First-principles data

DFT (r2SCAN) gives Mo substituting for Ir in NbIr (space group P4/mmm) (1 in 16) (remark: doubtful) a substitution energy of 1.88 eV.